r2SCAN gives FeRh5Zn2B2 (P4/mbm) a net spin moment of 0.00 Bohr magnetons per atom.

r2SCAN predicts that RbMnScS3 (Cmcm) has a net spin moment of 0.00 Bohr magnetons per atom.

r2SCAN predicts that Ni5Pt7 (C2/m) has a net spin moment of 0.57 Bohr magnetons per atom.

r2SCAN predicts that tetragonal CaLaMg2Co (P4/mmm, no. 123) has a net spin moment of 0.00 Bohr magnetons per atom.

r2SCAN gives RbTlPuF6 (P-31c) a net spin moment of 0.44 Bohr magnetons per atom.

r2SCAN predicts that triclinic TiVW (P-1, no. 2) has a net spin moment of 0.00 Bohr magnetons per atom.

r2SCAN predicts that La3CuO6 (P2/m) has a net spin moment of 0.00 Bohr magnetons per atom.

r2SCAN gives orthorhombic CrNi2Si3 (Pmc21, no. 26) a net spin moment of 0.00 Bohr magnetons per atom.

r2SCAN predicts that FeCo4Ir (P4/mmm) has a net spin moment of 1.95 Bohr magnetons per atom.

r2SCAN gives orthorhombic La2Co5Ga4 (Fmmm, no. 69) a net spin moment of 0.33 Bohr magnetons per atom.

r2SCAN predicts that orthorhombic Zr2Rh (Cmcm, no. 63) has a net spin moment of 0.05 Bohr magnetons per atom.

r2SCAN gives NaYb(CO3)2 (Pmc21) a net spin moment of 0.00 Bohr magnetons per atom.

r²SCAN+U predicts that triclinic Li3Co(BO3)2 (P-1, no. 2) has a net spin moment of 0.00 Bohr magnetons per atom.

r2SCAN gives orthorhombic HfFeGa2 (Pnma, no. 62) a net spin moment of 0.00 Bohr magnetons per atom.

r²SCAN+U predicts that hexagonal Ba2CrTaO6 (P63/mmc, no. 194) has a net spin moment of 0.00 Bohr magnetons per atom.

r2SCAN predicts that tetragonal HfCoPt2 (P4/mmm, no. 123) has a net spin moment of 0.00 Bohr magnetons per atom.